At the r2SCAN on HSE06 geometries level, the P-Be pair (P<sub>N</sub>–Be<sub>i</sub>) in wurtzite gallium(III) nitride (spin-1/2 center with charge +1, near-Cs symmetry) (remark: this charge is never the stable one) shows a combined contribution of all beryllium atoms to the net spin magnetisation of 0.32 electrons, a combined contribution of all gallium atoms to the net spin magnetisation of 0.26 electrons, a combined contribution of all nitrogen atoms to the net spin magnetisation of 0.39 electrons and a combined contribution of all phosphorus atoms to the net spin magnetisation of 0.03 electrons. According to RPBE//r2SCAN+rVV10, the removal of one surface atom as TaF5(g) on initially bare cubic TaN(100) after substitution of 5.2 N per nm², each by 3 F (surface unit cell of 0.77 nm²) (remark: not checked against measurements; a rebuilt layer, which a real surface needn't reach; an upper bound; its electronic state is in doubt; r2SCAN+rVV10's magnetism here may be an artefact; the slab may be too thin; the starting surface has a lower form) has an E<sub>removal</sub> (easiest site found, any ligands from the surface) of 5.54 eV.